{"formula": "rutile SnO2", "sg": "P42/mnm", "case": "Ca on Sn's site, charge -1, spin 1/2, about Cs symmetry, nucleus: Sn with 6 O at 1.99 to 2.08 Å, 4.77 Å from the atom with the most spin", "xc": "HSE06", "remark": "the isotropic part lacks core polarization", "isotropic component of the tin-119 hyperfine tensor [MHz]": 12.7, "axial component b of the tin-119 hyperfine tensor (A∥ = A_iso + 2b) [MHz]": 0.26}
{"formula": "zinc-blende GaAs", "case": "O_As–Sn_Ga center, charge +1, spin 1/2, about C3v symmetry, nucleus: As with 4 Ga at 2.45 to 2.46 Å, 6.26 Å from the atom with the most spin, mean of 3 alike", "xc": "PBEsol on HSE06 geometries", "remark": "this charge is never the stable one; the isotropic part lacks core polarization; in a test radical the isotropic part was over 25% off the all-electron value", "A_iso(⁷⁵As) [MHz]": 20.0, "b(⁷⁵As) (anisotropic hf term, A∥ = a + 2b) [MHz]": 8.06}
{"formula": "InGaZnO₄ in a low-density amorphous state at 5.24 g/cm³", "case": "O atom (of those within 4 Å) whose 1s level changes most at an O vacancy (charge 0)", "xc": "r2SCAN with a full core hole", "remark": "such values missed their lab check; a learned potential made the glass; some sites aren't minima in HSE06; some sites include a lasting rearrangement of the glass", "O K-edge absorption onset averaged over the 5 sites bonded to 1 In and 2 Ga (0.25 Mb threshold, 1 eV broadening, calibrated to the measured ZnO peak) [eV]": 531.99, "mean O K-edge absorption onset over the 8 sites bonded to 1 In, 1 Ga and 1 Zn (cross-section threshold 0.25 Mb, 1 eV broadening, calibrated to the measured ZnO peak) [eV]": 531.49, "E_centroid (O K-edge XAS, 528–548 eV, 1 eV broadening, calibrated to expt. ZnO peak, avg. of 33 sites) [eV]": 538.56, "lowest of 33 site-resolved oxygen K-edge absorption centroids (taken from 528 to 548 eV, spectra broadened by 1 eV and calibrated to the experimental ZnO peak) [eV]": 538.11, "max E_centroid across 33 sites for O K-edge XAS (528–548 eV, 1 eV broadening, calibrated on the measured ZnO peak) [eV]": 538.93, "1-standard-deviation spread in the center of gravity of the O K-edge absorption spectrum over 33 sites [eV]": 0.23}
{"formula": "hydroxylated monoclinic HfO₂(1̄11) slab carrying 2.3 bridging and 2.3 terminal OH groups per square nanometer", "case": "band of the antisymmetric Hf-O stretch of O bonded to three Hf and Mo (mixed with the Hf-O stretch of O bonded to Hf and Mo; Mo-O stretch of O bonded to three Hf and Mo; one mode per cell) at the reacting site after the step O-H* + MoO2Cl2 → O-MoO2Cl* + HCl, 1.3 nm² supercell", "xc": "PBEsol", "remark": "such values missed their lab check in r2SCAN+rVV10; the product may have lower forms; less sure, as it couples to atoms that were held", "vibrational frequency in the harmonic approximation [cm^-1]": 526}